First-principles data

Q: What does PBEsol give for GdCuInO4 [I4mm, tetragonal] (under 4 GPa pressure)?
A: The largest local spin magnetic moment μ_spin is 6.769 μB.

Task: estimate the revTPSS result for a two-dimensional (2D) nanosheet of Sb4Se3Te3.
Answer: electron effective mass m* 0.11 mₑ

Q: What does r²SCAN give for PtCu [P3m1] (+2.25% biaxial strain in the (0001) plane, other dimensions held)?
A: The D(E) averaged from about 0.2 eV below to about 0.2 eV above EF is 0.554 states/eV per atom, the elastic strain energy is 20.29 meV atom⁻¹ and the average in-plane normal stress (+ tensile, − compressive) is 10.15 GPa.

Q: What does WC give for MnVAsSb [P3m1]?
A: The D(E) averaged from about 0.2 eV below to about 0.2 eV above EF is 0.763 states/eV per atom, the mean Fermi speed is 2.142 10⁵ m/s, the spin polarization P close to the Fermi level is -11.49 % and the largest local spin magnetic moment μ_spin is 2.608 μB.